Calculated properties

r2SCAN+rVV10 gives a (111) slab of monoclinic Na2H2P2O7·6H2O (space group C2/c) a surface energy of 0.41 J/m².
r²SCAN gives a (20-21) slab of Ta2GaC MAX phase a surface energy of 2.23 J/m².
r²SCAN gives a (103) slab of tetragonal KNi2S2 (space group I4/mmm) a surface energy of 0.38 J/m².
r²SCAN predicts that the (001) surface of W2Al (space group I4/mmm) has a surface energy of 2.39 J/m².
r²SCAN predicts that a (100) slab of α-lithium aluminum hydride (space group P21/c) has a surface energy of 0.22 J/m².
r²SCAN predicts that the (102) surface of Ba3PdIn2 (space group Pnma) has a surface energy of 0.44 J/m².
r²SCAN predicts that the (331) surface of Dy4NiZn (space group F-43m) (no spin) has a surface energy of 1.23 J/m².
r²SCAN gives a (213) slab of tetragonal CoZn3 (space group I4/mmm) a surface energy of 1.48 J/m².
r²SCAN gives a (110) slab of monoclinic ordered BeSiAs1.5P0.5 (space group C2) a surface energy of 1.13 J/m².
r²SCAN gives the (01-12) surface of CaBeSbH (space group P3m1) a surface energy of 0.77 J/m².
r²SCAN predicts that a (111) slab of cubic Fe6Al2B (space group Fm-3m) has a surface energy of 2.02 J/m².
r²SCAN predicts that the (01-15) surface of Mg2FePtO6 (space group R3) (remark: may be polar) has a surface energy of 1.20 J/m².
r²SCAN predicts that a (321) slab of cubic LiCa4B3N6 (space group Im-3m) (remark: may be polar) has a surface energy of 1.36 J/m².
r2SCAN+rVV10 gives a (0001) slab of rhombohedral thallium indium diselenide (space group R-3m) a surface energy of 0.34 J/m².
r²SCAN gives a (112) slab of tetragonal tribarium silicate (space group I4/mcm) a surface energy of 0.78 J/m².
r²SCAN predicts that the (101) surface of Ba4Ta4O11 (space group P4/mmm) (remark: perhaps lowered by a distortion) has a surface energy of 1.33 J/m².
r2SCAN+U gives the (201) surface of Li4Fe3GaO8 (space group P-4m2) a surface energy of 0.93 J/m².
r²SCAN predicts that a (221) slab of cubic MnCu3 (space group Pm-3m) has a surface energy of 1.64 J/m².
r2SCAN+U gives a (110) slab of tetragonal Ba3FeSbO7 (space group I4mm) a surface energy of 1.00 J/m².
r²SCAN gives a (10-11) slab of trigonal CaAs2O6 (space group P-31m) a surface energy of 0.86 J/m².
r²SCAN gives a (201) slab of orthorhombic Mn2Pd5Zn (space group Pbam) a surface energy of 1.53 J/m².
r²SCAN predicts that a (110) slab of cubic Pt7Cu (space group Fm-3m) has a surface energy of 1.98 J/m².
r²SCAN gives a (01-11) slab of trigonal Ni2ZnSi2 (space group P-3m1) (spin-restricted) a surface energy of 1.40 J/m².
r²SCAN gives the (11-1) surface of MnFe4Ga (space group P-1) a surface energy of 2.13 J/m².